DFT results

We ran AM05 on Cs2AsP2 (space group C2/m) (remark: doubtful: the cell and its end members may not have kept one structure) and found that its energy of mixing ΔE<sub>mix</sub> (reference states: Cs<sub>2</sub>As<sub>3</sub> and Cs<sub>2</sub>P<sub>3</sub>, both in space group Fmmm) is 18.55 meV atom⁻¹.